With PBEsol, we obtain for Ca4Pt3 (space group R-3m) a density of states within about 0.4 eV of the Fermi energy of 0.344 states/eV per atom. Calculations on V_Nb× in TiNbO4 (space group #51) (24-atom cell) with PBEsol yield a density of states within about 0.4 eV of the Fermi energy of 0.183 states/eV per atom, a degree of spin polarisation around EF of -72.00 %, a total spin magnetic moment of the cell of 1 Bohr magnetons and a largest on-site spin moment of 0.322 Bohr magnetons.